HSE06 on r²SCAN geometries (VASP) gives Pt interstitial at the (111) coherent twin boundary in germanium in Fd-3m (net charge 0 e) (remark: not checked against measurements) a segregation energy at the lowest-energy site in the fault (negative = bound) of -0.143 eV.
optB88-vdW//rev-vdW-DF2 gives an adlayer of atomic Cl on Al/Ru-terminated RuAl(110) (1.01 nm² cell) (remark: not checked against measurements) an average formation energy per adsorbate with respect to Cl2 gas, 10.9 adsorbates/nm² of -1.78 eV and an average formation energy per adsorbate with respect to Cl2 gas, 11.8 adsorbates/nm² of -1.65 eV.
r²SCAN on r²SCAN+rVV10 geometries predicts that a C atom (bonded to 2 H, C and Ru, and to Si of the surface) of intact adsorbed (2,4-dimethylpentadienyl)(ethylcyclopentadienyl)ruthenium on surface of dried amorphous SiO2, with exposed Si atoms under strain and 1.4 free OH per square nanometre (surface coverage 0.69 nm⁻²) (remark: one small patch, and a learned potential made the glass; the surface is metastable, as it has a lower form) has an atoms-in-molecules (AIM) charge on C in the ground state of -0.53 e, a Bader charge of C with the core hole (hole charge included) of -1.33 e and a ΔN_Bader of the adsorbate (core-hole state minus ground state, overestimates charge transfer) of 0.15.
rev-vdW-DF2 gives the surface reaction CH2CHCH2* + O* ⟶ CH2CHCH* + OH* on the Ru(0001) slab (remark: this method missed its lab check) an E_act vs. separately adsorbed reactants of 1.46 eV.
RPBE gives a Cu_Ti center in α-titanium in P63/mmc (remark: the same calculation in PBEsol missed its lab check) a defect relaxation volume of -5.9 Å³, a rate of change of formation energy with (001) in-plane biaxial tensile strain of 54 meV/% and a ∂E_form/∂ε for [100] uniaxial loading with free lateral relaxation, tensile strain positive of 16 meV/%.
DFT-r2SCAN predicts that a Zn atom (bonded to 3 O; to 4 O without the defect; 2.65 Å from the defect) at an O vacancy (charge +2; the missing O was bonded to 1 Ga and 3 Zn; nearest metals Ga at 2.5 Å, Zn at 2.6 Å, Zn at 2.7 Å, Zn at 2.8 Å and Ga at 3.6 Å) in amorphous Ga-Zn-O with Ga:Zn = 1:1 (remark: not checked against measurements; a learned potential made the glass; includes a lasting rearrangement of the glass; without the cell's charged background, about 0.2 eV higher per unit of positive charge; with the core hole its sign may differ) has an initial-state contribution to the Zn 1s binding energy shift from the average over Zn atoms in the defect-free film of 0.79 eV and an initial-state Zn 1s core-level binding energy shift relative to the same atom in the defect-free structure of 0.76 eV.
HSE06 on r²SCAN geometries gives a Zn atom (with a share of the trapped electrons; neighbours O at 2.02, 2.04 and 2.05 Å; nearest metal In at 2.52 Å; 3.48 Å from the defect) at interstitial H (charge -1; as a hydroxyl; nearest metals Zn at 2.6 Å, Ga at 2.7 Å, In at 2.7 Å, Zn at 2.8 Å and Ga at 2.8 Å) in am-InGaZnO4 (remark: such values missed their lab check; a learned potential made the glass; metals trap two of the electrons, and in HSE06 such forms are almost never as stable as charge +1) a ⁶⁷Zn quadrupolar coupling constant C_Q of 29.9 MHz and an asymmetry ηQ of the quadrupole coupling tensor of 0.52.
ωB97M-V//ωB97X-D3(BJ) gives the gas-phase electron-impact ion-pair formation C4F10 + e⁻ → C2F5⁺ + C2F5⁻ + e⁻ (parent molecule: decafluorobutane) (remark: not checked against measurements) a thermochemical threshold at 0 K of 10.97 eV.
ωB97X-D3(BJ) gives gaseous VF⁻ (quartet, anion of: vanadium monofluoride) a distance between V and F of 1.844 Å.
LAK on r²SCAN geometries predicts that an O atom (bonded to 3 In and 1 Zn at 2.01 to 2.35 Å) in amorphous In-Zn-O with In:Zn = 5:1 (pristine structure from quench run 1) (remark: such values missed their lab check; a learned potential made the glass) has a C_Q(¹⁷O) of -1.70 MHz.
DFT-r2SCAN gives an additional H atom in a-TaN (1.90, 1.94 and 1.98 Å from nearby tantalum atoms, at one cell's lowest-energy site) (remark: a learned potential made the glass) a frequency of the lowest of three localized H vibrations with the host held fixed of 824 1/cm, an intermediate of the three vibrational eigenfrequencies of the H atom in a static host of 1206 1/cm and a vibrational frequency ν_max of H (highest of 3 modes, fixed host) of 1666 1/cm.
DFT-PBEsol predicts that Mo(110) with 25% of its top-layer atoms replaced by Pt (remark: the added element's arrangement is assumed) has a work function of 4.7 eV.